[r2SCAN+U] CaLaTi2O6 (Pc): bulk over shear modulus = 2.11, longitudinal sound speed = 7.53 km/s, transverse sound speed = 4.06 km/s, mean sound speed = 4.53 km/s, Debye temperature = 591 K, minimum lattice thermal conductivity = 1.7 W/(m K)
[r²SCAN] Zr3Zn5 (Cmcm): formation energy = -0.32 eV/atom
[r²SCAN] Sc3Sb2P (Fddd): electrons per atom (filled shells, P 3p) = 4.2, band centre from the Fermi level (filled shells, P 3p) = -2.96 eV
[r²SCAN] SrPd2P (Pnma): mean Bader basin volume (Sr) = 17.0 Å³, mean Bader basin volume (Pd) = 19.9 Å³, mean Bader basin volume (P) = 18.3 Å³
[r²SCAN] CaLaCu2O5 (P4/mmm): bulk over shear modulus = 1.82, longitudinal sound speed = 6.42 km/s, transverse sound speed = 3.61 km/s, mean sound speed = 4.02 km/s, Debye temperature = 531 K, minimum lattice thermal conductivity = 1.5 W/(m K)
[r2SCAN+rVV10] CsTlAgCl4 (Cmcm): formation energy = -1.30 eV/atom
[r2SCAN+U] BaPuF5 (P4/mmm): mean Bader charge (Ba) = 1.74 e, mean Bader charge (Pu) = 2.35 e, mean Bader charge (F) = -0.82 e
[r²SCAN] Sr3Ge2B6O16 (P-1): electron mass (at 10° from the normal to the bc plane) = 0.59 m_e, electron mass (at 5° from c) = 0.63 m_e, electron mass (at 6° from the normal to the ac plane) = 0.71 m_e